First-principles data

Q: What does DFT (r2SCAN) give for hexagonal MgNi₃Si₂ in P6/mmm?
A: The minimum Ni–Si interatomic distance is 2.30 angstrom and the minimum Mg–Si interatomic distance is 2.86 angstrom.

Task: estimate the DFT (r2SCAN) result for orthorhombic Y₅Mg₁₆Cu₅ in Cmcm.
Answer: density of states at the Fermi level 0.49 per eV per atom

Task: estimate the DFT (r2SCAN) result for hexagonal Sm₃BeCrS₇ in P6₃.
Answer: in-plane electron effective mass m*ab 9.0 m0 and effective electron mass in the c direction 1.5 m0

Task: estimate the DFT (r2SCAN) result for monoclinic ZrPN₃ in C2/c.
Answer: elastic constant C44 148 GPa, elastic constant C55 97.1 GPa, elastic constant C66 112 GPa, elastic constant C15 29.6 GPa, elastic constant C25 -10.3 GPa and elastic constant C35 73.6 GPa

Task: estimate the DFT (r2SCAN) result for monoclinic BaAg₂SnF₈ in P2/m.
Answer: n(Ag 4d) per atom summed over filled states 9.9, centre of gravity of the occupied Ag 4d states with respect to the top of the valence band -1.02 eV, n(Ba 5p) per atom summed over filled states 5.9, centre of gravity of the occupied Ba 5p states with respect to the top of the valence band -10.90 eV, n(Sn 5s) per atom summed over filled states 0.5 and centre of gravity of the occupied Sn 5s states with respect to the top of the valence band -8.23 eV

Task: estimate the DFT (r2SCAN) result for orthorhombic Gd₂Co₂Hg in Cmmm.
Answer: magnetization 1.41 T and degree of spin polarisation at the Fermi energy 31 %

Q: What does DFT (r2SCAN) give for hexagonal V₄InGeN₂ in P-6m2?
A: The n(Ge 4s) per atom summed over filled states is 1.5, the EF-referenced center of mass of the occupied Ge 4s partial DOS is -9.12 eV, the n(Ge 4p) per atom summed over filled states is 2.9, the EF-referenced center of mass of the occupied Ge 4p partial DOS is -3.72 eV, the n(N 2p) per atom summed over filled states is 4.1 and the EF-referenced center of mass of the occupied N 2p partial DOS is -6.17 eV.

Task: estimate the r²SCAN+rVV10 result for hexagonal NaSnN in P6₃mc.
Answer: bulk modulus 62 GPa

Task: estimate the DFT (r2SCAN) result for RuNbO4 in I41md.
Answer: net spin moment 0.17 μB per atom

Task: estimate the DFT (r2SCAN) result for cubic Sc₆In₂C in Fm-3m.
Answer: n(C 2p) per atom summed over filled states 3.5 and EF-referenced center of mass of the occupied C 2p partial DOS -3.20 eV

Task: estimate the DFT (r2SCAN) result for Tl2Cu2US4 in C2/m.
Answer: electron effective mass at 8° from the a axis 2.4 m0, electron effective mass me* along the b direction 3.1 m0 and electron effective mass at 8° from c* 5.4 m0

Task: estimate the r²SCAN+rVV10 shifted to the HSE06 gap result for tetragonal Rb₂PdI₄ in P4/mmm.
Answer: refractive index at 589 nm (E ⊥ c) 2.24 and refractive index along the c axis at 589 nm 1.76

Task: estimate the DFT (r2SCAN) result for tetragonal LiSrSnN in I4mm.
Answer: n(Sn 5s) per atom summed over filled states 1.5, EF-referenced center of mass of the occupied Sn 5s partial DOS -7.03 eV, n(Sn 5p) per atom summed over filled states 2.7, EF-referenced center of mass of the occupied Sn 5p partial DOS -2.49 eV, n(N 2p) per atom summed over filled states 4.6 and EF-referenced center of mass of the occupied N 2p partial DOS -2.55 eV

Task: estimate the r²SCAN+rVV10 result for trigonal RbHgUCl₆ in P-31c.
Answer: energy above hull (E_hull) 121 meV atom⁻¹, energy of cohesion 3.53 eV atom⁻¹, density 3.89 g cm⁻³ and formation energy with SOC -1.818 eV atom⁻¹

Q: What does DFT (r2SCAN) give for orthorhombic BaSrAuZn in Amm2 (remark: metallic, and in good metals electrons carry most of the heat)?
A: The B/G is 2.70, the longitudinal wave velocity is 2.62 km/s, the transverse acoustic velocity is 1.31 km/s, the Debye-averaged speed of sound is 1.47 km/s, the Debye temperature is 137 K and the amorphous limit of the lattice thermal conductivity is 0.29 W m⁻¹ K⁻¹.

Task: estimate the DFT (r2SCAN) result for La3Ni4P4O2 in I4/mmm.
Answer: n(P 3p) per atom summed over filled states 3.7, EF-referenced center of mass of the occupied P 3p partial DOS -4.08 eV, n(O 2p) per atom summed over filled states 4.6 and EF-referenced center of mass of the occupied O 2p partial DOS -3.72 eV